compound; system; functional; remark; result
V_Ga near the Al2SiO5/GaN(0001) interface; d = 4.1 Å from interface 2 into GaN, (000-1) N-face of GaN abutting Al2SiO5, NN: 4 N; HSE; "one site in one model; the defect moves or rebonds away from this site; includes a wider rearrangement of the stack; not converged with the cell's size; an unsure charge correction; this method missed its lab check; includes rebonding"; "vertical level above valence band of GaN (charge +4 to +3) 1.36 eV; relaxation energy after the vertical transition (charge +4 to +3) 0.86 eV; vertical level above valence band of GaN (charge +3 to +4) -0.65 eV; relaxation energy after the vertical transition (charge +3 to +4) 1.15 eV; mass-weighted displacement ΔQ between the charge states (+4/+3) 12.4 amu^½ Å"
Ga_Si near the SiO2/GaN polar-face interfaces; 5.9 Å from the Ga-face GaN (0001) interface (interface 1) into the amorphous SiO2, bonded to 4 O; HSE; "one site in one model; this method missed its lab check"; "vertical level above valence band of GaN (charge 0 to -1) 1.96 eV; relaxation energy after the vertical transition (charge 0 to -1) 1.69 eV; mass-weighted displacement ΔQ between the charge states (0/-1) 3.9 amu^½ Å"